Calculated properties

Within HSE06 on r2SCAN+rVV10 geometries, an AbA CaC AbA CaC AbA BcB-stacked 6-layer MoS2 (sites lettered from the bottom, anions in capitals) (remark: not checked against measurements) is found to have a layer 6 character of the valence-band maximum (bottom layer = 1) of 6 %, a K-valley conduction band edge Ec relative to the vacuum level on the upper side of -4.320 eV, a proportion of the conduction-band-edge state localised in layer 1 from the bottom of 0.00 %, a proportion of the conduction-band-edge state localised in layer 2 from the bottom of 50 %, a proportion of the conduction-band-edge state localised in layer 3 from the bottom of 0.00 % and a proportion of the conduction-band-edge state localised in layer 4 from the bottom of 50 %.